Calculated properties

Formula & Space group & Case & Functional & Remark & Formation energy E$_{f}$ [eV] \\
\hline
Sr$_{2}$Pd$_{4}$Zn$_{5}$ & Fmmm & neutral zinc-site vacancy ($\mathrm{V_{Zn}}$) (site 3 of 3), 33-atom cell, from the pure elements & DFT (PBEsol) & - & 1.33 \\
Al2B4N5As & Cm & neutral Al vacancy (site 2 of 2), 24-atom cell, from the pure elements & hybrid DFT (HSE06) & doubtful: it includes the strain energy of another functional's geometry & 5.85 \\
RbKAlF$_{5}$ & Pmmm & neutral rubidium self-interstitial ($\mathrm{Rb_{i}}$), 32-atom cell, from the pure elements & MACE-MPA-0 (machine-learned potential) & - & 0.13 \\
Nb$_{2}$FeB$_{2}$ & P4/mbm & neutral boron-site vacancy ($\mathrm{V_{B}}$), 30-atom cell, from the pure elements & DFT (PBEsol) & - & 2.81 \\